- In1 Mg1 Y1 (space group #189), geometry optimized at the r²SCAN level: PBEsol + Boltzmann transport with a constant mean free path (remark: not checked against measurements) orbital contribution to the transverse MR ratio (3-axis avg., B·λ = 100 T·nm) 1.9 %, orbital contribution to the transverse MR ratio (3-axis avg., B·λ = 1000 T·nm) 100 %, three-axis-averaged longitudinal orbital magnetoresistance at Bλ = 100 T·nm 0.43 %, three-axis-averaged longitudinal orbital magnetoresistance at Bλ = 1000 T·nm 9.5 %
- C15 CaPd2 (space group Fd-3m), r2SCAN structure: r²SCAN + spin-orbit coupling + Boltzmann transport with a constant mean free path (remark: not checked against measurements) orbital contribution to the transverse MR ratio (3-axis avg., B·λ = 100 T·nm) 2.3 %, orbital contribution to the transverse MR ratio (3-axis avg., B·λ = 1000 T·nm) 78 %, three-axis-averaged longitudinal orbital magnetoresistance at Bλ = 100 T·nm 1.4 %, three-axis-averaged longitudinal orbital magnetoresistance at Bλ = 1000 T·nm 32 %
- Hf1 Sb1 (space group #198), geometry optimized at the r²SCAN level: r²SCAN + spin-orbit coupling + Boltzmann transport with a constant mean free path (remark: not checked against measurements) orbital contribution to the transverse MR ratio (3-axis avg., B·λ = 100 T·nm) 1.5 %, orbital contribution to the transverse MR ratio (3-axis avg., B·λ = 1000 T·nm) 33 %, three-axis-averaged longitudinal orbital magnetoresistance at Bλ = 100 T·nm 0.20 %, three-axis-averaged longitudinal orbital magnetoresistance at Bλ = 1000 T·nm 3.3 %
- Ag1 La1 Mg1 (space group #189), geometry optimized at the r²SCAN level: r²SCAN + Boltzmann transport with a constant mean free path (remark: not checked against measurements) orbital contribution to the transverse MR ratio (3-axis avg., B·λ = 100 T·nm) 2.2 %, orbital contribution to the transverse MR ratio (3-axis avg., B·λ = 1000 T·nm) 64 %, three-axis-averaged longitudinal orbital magnetoresistance at Bλ = 100 T·nm 1.3 %, three-axis-averaged longitudinal orbital magnetoresistance at Bλ = 1000 T·nm 25 %